With DFT (PBE), we obtain for LiFe₆Ge₃Si (R3m) (-1.2% uniaxial deformation along [0001]) a total magnetic moment per atom of 0.85 Bohr magnetons per atom. Calculations on Mn₂Cu₃ (C2/m) (biaxially strained by +3% in the (001) plane) with DFT (PBEsol) yield a total magnetic moment per atom of 1.32 Bohr magnetons per atom. Calculations on a 2D form of CuZn₂I₆ with PBE+rVV10L (remark: doubtful) yield a total magnetic moment per atom of 0.06 Bohr magnetons per atom. With r2SCAN meta-GGA, we obtain for BaCo2Ge2O7 (Cmcm) a total magnetic moment per atom of 0.00 Bohr magnetons per atom.